{"formula": "Zn3PSb", "sg": "Pmm2", "case": "+2.4% biaxial strain in the (001) plane", "xc": "MACE-MPA-0 (machine-learned potential)", "average volume per atom [Å³/atom]": 22}
{"formula": "ordered In0.4Ga0.6As", "sg": "R3m", "case": "+1% biaxial strain in the (0001) plane", "xc": "PBE", "average volume per atom [Å³/atom]": 27}
{"formula": "MnSb2F8", "sg": "P21/c", "xc": "PBE+U", "highest spin magnetic moment among all atomic sites [Bohr magnetons]": 4.680}
{"formula": "ordered Sn0.5Si0.5O2", "sg": "Cmmm", "case": "on the lattice of TiSiO4", "xc": "WC", "computed minimum direct energy gap [eV]": 3.050}
{"formula": "NbV3O8", "sg": "Cmmm", "case": "+1.12% shear strain between [001] and [010]", "xc": "PBEsol", "mean nearest-neighbour distance [Å]": 1.931, "min. V–1NN distance [Å]": 1.900, "longest center-to-vertex distance in the V coordination polyhedron [Å]": 1.968}
{"formula": "orthorhombic MgSiN2", "sg": "Pna2_1", "case": "-0.8% biaxial strain in the (001) plane", "xc": "PBEsol+D3", "hole effective mass (harmonic mean over directions) [m0]": 1.422}
{"formula": "GaIn3Se3S", "sg": "P3m1", "xc": "r2SCAN+D3(BJ)", "enthalpy of formation [eV per atom]": -0.7}
{"formula": "ZnCdBeSe3", "sg": "P3m1", "xc": "AM05", "hole effective mass (harmonic mean over directions) [m0]": 0.312}
{"formula": "Mn2STe", "sg": "P3m1", "xc": "PET-OMat-S (machine-learned potential)", "remark": "not the ground state", "second-order elastic constant C44 [GPa]": 6.44, "Poisson's ratio (Hill)": 0.365, "aggregate compressional wave velocity V_P [km/s]": 3.315, "polycrystalline transverse sound velocity [km/s]": 1.528, "Debye temperature (elastic) [K]": 171.6}
{"formula": "TaMg7", "sg": "Fm-3m", "case": "+3% uniaxial strain along [001]", "xc": "EAM (force field)", "E_strain [meV atom⁻¹]": 2.061, "uniaxial tensile stress (negative in compression) [GPa]": 1.050}
{"formula": "Bi2Y", "sg": "Cmce", "case": "+1.8% shear strain between [001] and [100]", "xc": "PET-MAD-S 1.6 (machine-learned potential)", "E_strain [meV atom⁻¹]": 0.504, "shear stress τ [GPa]": 0.294}
{"formula": "ZnMg2O3", "sg": "P-3m1", "xc": "revPBE+D3(BJ)", "computed minimum direct energy gap [eV]": 3.361}